interstitial chlorine in low-density amorphous InGaZnO4 (4.75 g/cm³)
functional: HSE06
remark: a learned potential made the glass; not checked against measurements; a lower hop is often missed; one hop doesn't show how mobile it is
standard deviation across sites of the lowest single-hop activation energy of Cl, charge -1: 0.49 eV

O-vacancy defect in an a-In-Ti-O film composition of In:Ti = 5:1 (atomic)
functional: HSE06
remark: a learned potential made the glass; not checked against measurements
standard deviation over sites of the lowest single-hop vacancy migration barrier, charge +2: 0.34 eV